Calculations on boron yttrium phosphorus oxide glass (B0.68Y0.17P0.15O1.65) with r2SCAN+rVV10 (remark: a learned potential made the glass) yield a longitudinal acoustic velocity of 4.93 km/s and a transverse sound speed cT of 2.77 km/s.

With r2SCAN+rVV10, we obtain for amorphous Si85B15 oxynitride with 50% N (remark: a learned potential made the glass) a longitudinal acoustic velocity of 8.37 km/s and a transverse sound speed cT of 4.80 km/s.

With r2SCAN+rVV10, we obtain for an amorphous solid of 49.0% Na2O, 1.0% La2O3, 50.0% B2O3 by moles (remark: a learned potential made the glass) a longitudinal acoustic velocity of 4.73 km/s and a transverse sound speed cT of 2.38 km/s.

Calculations on Si24.9Al11.1B3.6O38.1N22.4 glass with r2SCAN+rVV10 (remark: a learned potential made the glass) yield a longitudinal acoustic velocity of 7.84 km/s and a transverse sound speed cT of 4.47 km/s.

With r2SCAN+rVV10, we obtain for Si26B11.8Al4.2O22N36 glass (remark: a learned potential made the glass) a longitudinal acoustic velocity of 8.89 km/s and a transverse sound speed cT of 5.07 km/s.

With r2SCAN+rVV10, we obtain for zinc boron germanium silicon oxide glass (Zn0.4B0.24Ge0.18Si0.18O1.48) (remark: a learned potential made the glass) a longitudinal acoustic velocity of 5.16 km/s and a transverse sound speed cT of 2.72 km/s.

With r2SCAN+rVV10, we obtain for Si21.8B19.3O31.8N27.1 glass (remark: a learned potential made the glass) a longitudinal acoustic velocity of 7.17 km/s and a transverse sound speed cT of 4.16 km/s.